We ran LDA on Li2TaBiSe6 in R-3, no. 148 (remark: doubtful: it includes the strain energy of another functional's geometry) and found that its ΔE_f is -0.56 eV/atom.
When Al8P4As3Sb in P3m1 is calculated with MACE-MPA-0 (machine-learned potential), the ΔE_f is -0.49 eV/atom.
We ran SevenNet-l3i5 (machine-learned potential) on BaPbGa4O8 in Pm and found that its ΔE_f is -1.94 eV/atom.
We ran rMS-RPBEl on ReMoSe4 in Cmmm, no. 65 and found that its ΔE_f is 0.09 eV/atom.
We ran rev-vdW-DF2 on ordered Pd3Te0.5Se3.5 in Cm, no. 8 (remark: doubtful: it includes the strain energy of another functional's geometry) and found that its ΔE_f is -0.23 eV/atom.
We ran rev-vdW-DF2 on ordered Sn0.5Ge2.5N4 in F-43m, no. 216 and found that its ΔE_f is -0.02 eV/atom.
When Cu2Al2Se3Te in Pm, no. 6 is calculated with rev-vdW-DF2, the ΔE_f is -0.40 eV/atom.
We ran r2SCAN on TiWNiSi3 in Amm2, no. 38 and found that its ΔE_f is -0.30 eV/atom.
When WCu7 in Fm-3m, no. 225 is calculated with r2SCAN, the ΔE_f is 0.36 eV/atom.
When Rb2CuAuC4 in P4/mmm is calculated with PBEsol, the ΔE_f is 0.32 eV/atom.
We ran MACE-MPA-0 (machine-learned potential) on Ag2ZnSnSeTe3 in Cm, no. 8 and found that its ΔE_f is -0.28 eV/atom.
We ran MACE-MPA-0 (machine-learned potential) on Nb3MoRu2 in P4/mmm, no. 123 and found that its ΔE_f is -0.20 eV/atom.
We ran r2SCAN+D3(BJ) on TiWS3Se in R3m, no. 160 and found that its ΔE_f is -1.11 eV/atom.
When AgZnIn2 in R-3m, no. 166 is calculated with PET-OMAD-S (machine-learned potential), the ΔE_f is 0.05 eV/atom.
When ordered In0.75Al0.25As in Cm, no. 8 (P1 order with 46% unlike pairs) is calculated with r2SCAN, the ΔE_f is -0.44 eV/atom.
When Cu2CdGeSeS3 in P1 (P1 order with 50% unlike pairs) is calculated with r2SCAN, the ΔE_f is -0.48 eV/atom.
When NbTi2Si2C5 in P3m1, no. 156 is calculated with HSE06, the ΔE_f is -0.08 eV/atom.
We ran LDA on Cs2MoBr5I in I4mm (remark: doubtful: it includes the strain energy of another functional's geometry) and found that its ΔE_f is -1.63 eV/atom.
When HfAuMn in I4mm, no. 107 is calculated with HSE06 (remark: not the ground state), the ΔE_f is -0.31 eV/atom.
When Sn5GeN8 in R-3m is calculated with PET-OMat-S (machine-learned potential), the ΔE_f is 0.16 eV/atom.
When TaCo3Al2 in P4/mmm, no. 123 is calculated with RPA@PBEsol (remark: doubtful: it includes the strain energy of another functional's geometry), the ΔE_f is -0.38 eV/atom.
We ran PET-OMat-S+D3(BJ) (machine-learned potential) on HI in Pnma and found that its ΔE_f is -0.23 eV/atom.
When Ca2AlGaN2 in P4mm, no. 99 is calculated with HSE06 (remark: doubtful: it includes the strain energy of another functional's geometry), the ΔE_f is -0.78 eV/atom.
We ran PET-OMat-S (machine-learned potential) on InZr3C2 MAX phase and found that its ΔE_f is -0.83 eV/atom.
When CuPtNiGa in P4/nmm, no. 129 is calculated with LDA (remark: doubtful: it includes the strain energy of another functional's geometry), the ΔE_f is -0.29 eV/atom.
When ZrSeS4 in P2/m is calculated with r2SCAN+D3(BJ), the ΔE_f is -0.77 eV/atom.
When Ti2W2C3 in R3m, no. 160 is calculated with RPA@r2SCAN (remark: doubtful: it includes the strain energy of another functional's geometry), the ΔE_f is -0.39 eV/atom.
We ran PBEsol on CuAgSb2S4 in Pmn2_1, no. 31 and found that its ΔE_f is -0.25 eV/atom.
We ran r2SCAN on CoCd2 in Fddd, no. 70 (remark: doubtful: it includes the strain energy of another functional's geometry) and found that its ΔE_f is 0.20 eV/atom.
When HfTi4MoSi4 in P4/m, no. 83 is calculated with LDA (remark: doubtful: it includes the strain energy of another functional's geometry), the ΔE_f is -0.80 eV/atom.
We ran HSE06 on VCr7 in P4/mmm, no. 123 (remark: doubtful: a missing or small moment may come from starting with too little spin, or none) and found that its ΔE_f is 0.86 eV/atom.
When Pb2MgZnTe4 in Pm, no. 6 is calculated with LDA (remark: doubtful: it includes the strain energy of another functional's geometry), the ΔE_f is -0.31 eV/atom.